DFT results

According to SevenNet-0 (machine-learned potential), LaLuY2O6 [P3m1] (remark: doubtful: the cell and its end members may not have kept one structure) has an energy of mixing ΔE_mix (reference states: LaYO3 and LuYO3, both in space group P3m1) of 17.81 meV/atom.